Calculated properties

CoAlSi [#216], neutral Co-on-Al antisite defect (CoAl), 24 atoms per supercell / vdW-DF3-opt1 / average DOS within approximately ±0.4 eV of the Fermi level 0.598 states/eV per atom
rhombohedral BaBiO3 [R-3], Ge substituting for Bi (site 2 of 2), 1 in 6 / PET-MAD-S 1.6 (machine-learned potential) / ΔE_sub -1.38 eV
TaWN [#129], Sb at the Ta position (SbTa), substitution level 1/8 / DFT-PBEsol / ΔE_sub 5.11 eV
InAlSe3 [#36], neutral In-on-Al antisite defect (InAl), 30 atoms per supercell / rVV10 / calculated maximum gap around the Fermi energy 0.668 eV / calculated HOMO-LUMO energy gap ΔE_HL 0.668 eV